Computed values

Within RPBE at r2SCAN's lattice, Sr_La-Al_La in hexagonal La2O3 (P-3m1) (charge -1, C1 but nearly Cs symmetry) is found to have a mean distance from Al to 4 O neighbours (for the defect's Al) of 1.812 Å. A C atom (in C2H5Ga; bonded to 3 H and C) of the adsorbed product of the step O-H* + O-GaEt2* → (O)2GaEt* + C2H6 (earlier: GaEt3 binds at O-H and loses Et as C2H6) on amorphous InGaZnO4 with 6.9 OH per nm² (coverage 0.86 per nm²) was studied in PBEsol ΔSCF on r2SCAN+rVV10 geometries (remark: its lab check passed, but had no case like this; one small patch, and a learned potential made the glass; the surface is metastable, as it has a lower form; the product may have lower forms), where its core-level C 1s binding energy (from the vacuum level of the adsorbate-free surface, calibrated to one measured line) equals 289.31 eV. An O atom (neighbours Ga at 1.90 Å (which has 4 O), Ga at 1.91 Å (4 O), Ga at 1.93 Å (4 O); 2.78 Å from the defect) at an O vacancy (charge 0; the missing O was bonded to 2 Ga and 1 Zn; nearest metals Ga at 1.7 Å, Zn at 1.7 Å, Ga at 2.4 Å, Ga at 3.2 Å and Ga at 3.5 Å) in amorphous Ga-Zn oxide (Ga:Zn = 2:1) (1 eV broadening, energy scale calibrated to ZnO's measured peak) was studied in LAK with a full core hole on r2SCAN geometries (remark: such values missed their lab check; a learned potential made the glass), where its onset of the O K-edge absorption (where the cross-section reaches 0.25 Mb) equals 532.82 eV, its centroid of the O K-edge absorption (over 528 to 548 eV) equals 538.40 eV and its peak energy of the O K-edge absorption (the only peak) equals 534.3 eV. An added O atom (bonded to 1 Al at 1.82 Å and 3 W at 2.02 to 2.36 Å; 1.3 Å outside the electrode's outer plane) at interstitial O (1.3 Å outside the electrode's outer plane) in a stack of amorphous Al2O3 between W(110) electrodes with 6.2 more O per nm² was studied in DFT-r2SCAN (remark: one small model of the interface; the stack has a lower, rebuilt form), where its Bader charge of O (ground state) equals -1.36 e. one additional H atom incorporated in an amorphous Cu60Zr40 matrix (in one cell, at the most stable site, with nearby atoms Zr 2.07, Zr 2.12, Zr 2.12, Zr 2.14 Å away) was studied in DFT-r2SCAN (remark: a learned potential made the glass), where its Bader charge of H equals -0.73 e, its rough partial volume of H equals 1.2 Å³ and its largest displacement of a host atom (one of Zr) equals 0.05 Å. Within DFT-r2SCAN, the point defect P_i in WC (P-6m2) (most stable site, P takes a site of C and pushes that atom out, P next to 6 W and 9 C, host C displaced off the lattice sites) is found to have a shortest P-W distance of 2.32 Å, a shortest P-C distance of 2.86 Å and a distance of P from the nearest ideal C site (a vacated one) of 0.06 Å. Si_N-C_N in β-Si3N4 (charge -1, spin 1/2, on the N site with 3 Si at a mean 1.73 Å and the N site with 3 Si at a mean 1.73 Å, about C1 symmetry, nucleus: Si with 3 N at 1.73 to 1.74 Å and 1 Si at 2.19 Å, 3.55 Å from the atom with the most spin) was studied in r2SCAN on HSE06 geometries (remark: this charge is never the stable one), where its net spin on the atom (in its Voronoi cell) equals 0.021 electrons. Within DFT-r2SCAN, amorphous Ni50Ta50 with one Ni atom replaced by V (mean over sites) (remark: not checked against measurements; a learned potential made the glass; only 2 sites gave a value; sites were chosen for an easy hop of the host's atom) is found to have a binding energy to a neighbouring Ni vacancy (positive if they attract) of 0.02 eV. O_i-N_Si in c-Si (net spin 0 μB at charge +1 and 1 μB at charge 0) was studied in DFT-HSE06, where its transition level above valence band (+1/0) equals 0.30 eV and its transition level below conduction band (+1/0) equals 0.84 eV. The point defect Ag_Ga in α-GaN (charge +1, spin 3/2, about C3v symmetry, nucleus: N with 4 Ga at 1.93 to 1.96 Å, 4.93 Å from the atom with the most spin, mean of 6 alike) was studied in DFT-HSE06, where its principal ¹⁴N hyperfine value (smallest in size) equals 0.26 MHz, its principal ¹⁴N hyperfine value (middle in size) equals 0.27 MHz, its principal ¹⁴N hyperfine value (largest in size) equals 2.24 MHz and its core-polarization part of the isotropic ¹⁴N hyperfine coupling equals -0.63 MHz. Within r2SCAN+rVV10//rev-vdW-DF2, Co(CH2CHCH2)(CO)3_ad → Co(CO)3_ad + CH2CHCH2_ad on H-precovered CoSi2(111) (Si-term., 8.1 H_ad/nm²) (1.49 nm² cell) (remark: the same calculation in rev-vdW-DF2 missed its lab check on clean surfaces' barriers; the layer has a lower arrangement that the search missed; a lower path may have been missed) is found to have an activation barrier from the adsorbed reactant of 0.53 eV. La:HfO2 in the non-polar Pbcn phase, with La on 6.25% of cation sites and compensating V_O on 1.56% of O sites (clamped to the polar phase's (001) plane at -1% biaxial strain, in its own lowest orientation, one quasi-random Hf30La2O63 cell) was studied in HSE06 on r2SCAN+rVV10 geometries (remark: not checked against measurements), where its highest filled level relative to the polar Pca21 film's (aligned at the anions) equals -0.23 eV and its lowest empty level relative to the polar Pca21 film's (aligned at the anions) equals -0.35 eV.